First-principles data

According to PBE+D3(BJ), ordered W₀.₇₅Mo₀.₂₅Te₂ (Pm, no. 6) (+3% biaxial strain in the (001) plane) has an a-axis length of 6.464 Å, a unit cell dimension b of 3.593 Å, a unit-cell parameter c of 13.12 Å, a ρ_calc of 9.113 g/cm^3, an avg. NN distance rNN of 2.751 Å and a shortest W nearest-neighbour distance of 2.706 Å.
At the PBEsol level, InAlN2 (P3m1) (-0.5% uniaxial strain along [0001]) shows an a-axis length of 3.312 Å, a unit-cell parameter c of 5.421 Å, a ρ_calc of 5.476 g/cm^3, an avg. NN distance rNN of 1.951 Å, a shortest In nearest-neighbour distance of 2.093 Å and a maximum first-shell bond length around indium of 2.172 Å.
According to PBEsol, Ag₂Cu₂Al (R3m, no. 160) (+1.2% uniaxial strain along [0001]) has an a-axis length of 2.774 Å, a unit-cell parameter c of 32.44 Å, a ρ_calc of 8.519 g/cm^3, an avg. NN distance rNN of 2.608 Å, a shortest Al nearest-neighbour distance of 2.551 Å and a maximum first-shell bond length around aluminum of 2.786 Å.
At the PBE level, Rb₂NaFeSi₂ (Ibam, no. 72) shows an a-axis length of 6.399 Å, a unit cell dimension b of 23.28 Å and a unit-cell parameter c of 5.677 Å.
According to PBE, AlB2-type magnesium diboride (at 6 GPa) has an a-axis length of 3.045 Å, a unit-cell parameter c of 3.451 Å, a ρ_calc of 2.753 g/cm^3, an avg. NN distance rNN of 1.993 Å, a shortest Mg nearest-neighbour distance of 2.463 Å and a maximum first-shell bond length around magnesium of 2.463 Å. Experiment gives MgB2 (P6/mmm) at ambient pressure a = 3.086, c = 3.524 Å (powder, 298 K, X-ray diffraction) and a density of 2.62 g/cm³ (X-ray density).
According to LDA, Na3AsS4 (P-421c) (at 3 GPa) has an a-axis length of 6.673 Å, a unit-cell parameter c of 6.718 Å, a ρ_calc of 3.021 g/cm^3 and an avg. NN distance rNN of 2.388 Å.
At the PBE level, Na₄SbVAs₄ (I222, no. 23) shows an a-axis length of 6.584 Å, a unit cell dimension b of 6.996 Å, a unit-cell parameter c of 12.02 Å, a ρ_calc of 3.385 g/cm^3 and an avg. NN distance rNN of 2.659 Å.
At the r2SCAN+D3(BJ) level, GeGa₂Te₄ (R-3m, no. 166) (at 1.5 GPa) shows an a-axis length of 3.900 Å, a unit-cell parameter c of 41.53 Å, a ρ_calc of 6.580 g/cm^3, an avg. NN distance rNN of 2.732 Å, a shortest Ge nearest-neighbour distance of 2.810 Å and a maximum first-shell bond length around germanium of 2.810 Å.